Calculated properties

trigonal KMgSbCl$_6$ (P312) | GGA-PBEsol | arithmetic mean of the Voigt and Reuss shear moduli 6.36 GPa | E$_{Hill}$ 16.83 GPa | stiffness matrix element C11 33.93 GPa | stiffness matrix element C12 19.63 GPa | stiffness matrix element C13 10.73 GPa